Simulation summary

Crystal; Case; Functional; Remark; Result
4-formula-unit perovskite SrTiO₃ cell containing 1 Mg and 2 Nb in place of Ti atoms; most favorable arrangement found, cell and ions relaxed, space group P1, pseudo-cubic axes with a ≤ b ≤ c, monodomain fixed-strain response at 0 K; r²SCAN+rVV10 with PBEsol's Born charges and ε∞; "this method missed its lab check; a very soft mode makes the permittivity uncertain along one axis; functionals disagree on how polar it is; the cell is polar, so this may be a frozen ferroelectric's response; omits the quantum motion that keeps real SrTiO3 non-polar"; "lowest principal static permittivity 69.6; middle principal static permittivity 89.2; highest principal static permittivity 266"
Hf(OtBu)4 adsorbed on W(110), with half a layer of O in threefold hollows (2×1); molecular adsorption, coverage 0.59 nm⁻²; r²SCAN+rVV10; at best metastable, as a reacted form is lower in r2SCAN+rVV10; "deformation energy of the surface 0.66 eV; deformation energy of the adsorbate 2.23 eV; interaction energy of the deformed adsorbate and surface -4.29 eV; nonlocal dispersion term of the adsorption energy -1.65 eV"